First-principles data

We ran r2SCAN on r2SCAN+rVV10 geometries on a Cl atom (bonded to Mo, and to Al of the surface; one of 2 alike) of intact adsorbed MoOCl4 on clean α-Al2O3(0001) (coverage 0.73 per nm²) (remark: partly dissociated, with a bond stretched by over 18%; a bond of the surface opens) and found that its Bader charge of Cl (ground state) is -0.76 e, its Bader charge of Cl (with the core hole, counting its charge) is 0.01 e, its adsorbate's gain of Bader electrons with the core hole (which overstates the charge transfer) is 0.18 and its range of the initial-state Cl 2p3/2 shifts over the like atoms (highest less lowest) is 0.23 eV.